Computed values

formula, system, method, remark, result
the aqueous cleavage of the Si-Cl bond of SiH3-Cl by water (helped by HF), "3 further explicit waters, etchant at 1 mol/L, associative path", r²SCAN-D4/SMD//B3LYP-D4, this method missed its lab check, "Gibbs free energy of association of the separated reactants into the reactant complex at 25 °C 21.4 kJ/mol; ΔG(separated reactants → intermediate adduct) at 25 °C 22.9 kJ/mol; ΔG(TS2, Si–Cl cleavage + 4 H transfers) vs. separated reactants at 25 °C 22.9 kJ/mol; product-complex free energy at 25 °C, referenced to the free reactants -5.9 kJ/mol"
amorphous In-Ga-Zn oxide (In:Ga:Zn = 1:2:1), "O atom (bonded to 3 Ga; 2.82 Å from the defect) at interstitial H (charge +1; as a hydroxyl; nearest metals Ga at 2.4 Å, Ga at 2.4 Å, Ga at 2.7 Å, Ga at 2.8 Å and Ga at 3.2 Å)", r²SCAN, such values missed their lab check; a learned potential made the glass; includes a lasting rearrangement of the glass, ¹⁷O NMR quadrupolar coupling parameter C_Q 4.91 MHz; electric field gradient asymmetry parameter 0.29
c-AsB, "H interstitial defect complexed with an As antisite on the B site, most favourable atomic arrangement for each defect charge", r²SCAN, not checked against measurements, "P_min (q = +1, E_F at VBM), lowest principal value of the elastic dipole tensor P_ij (P > 0 for expansion) 16.9 eV; intermediate principal component of the defect elastic dipole in charge state +1, Fermi energy at the valence-band maximum, positive for a defect that expands the host 16.9 eV; highest elastic dipole principal value for the defect with charge +1, Fermi level at the top of the valence band (expansion positive) 21.4 eV"
surface step RuCl4* + Al* → RuCl3* + AlCl* on the (0001) face of ruthenium, -, rev-vdW-DF2, further bonds break past the saddle, TS Ru···Cl distance (bond cleavage) 2.41 Å; Cl-Al separation at the saddle point for the nascent bond 2.84 Å; modulus of the imaginary harmonic frequency of the transition structure on a rigid slab 82 cm⁻¹; q_Bader(ads) at the TS -0.17 e; ZPE difference between transition state and initial state -0.01 eV